## As₂GaIn₅P₄ (space group No. 156)
r²SCAN+rVV10 results
calculated E_gap: 0.43 eV

## Mo (space group No. 227)
PBEsol+DMFT results
highest long-lived on-site d-electron moment in the paramagnetic (PM) phase: 0.318 Bohr magnetons
maximum short-time (τ = 0) d-shell moment: 1.866 Bohr magnetons
quasiparticle mass enhancement factor m*/mb: 1.179

## B₅N₄Sb (space group No. 82)
PET-MAD-S 1.6+D3(BJ) (machine-learned potential) results
remark: without LO-TO splitting
highest optical phonon frequency at Γ: 1029 cm^-1

## periclase (MgO), biaxially strained by +2.4% in the (110) plane
DFT (PBEsol) results
ΔE vs. the undeformed cell: 11.31 meV/atom
mean in-plane stress σ∥ (positive = tensile): 8.351 GPa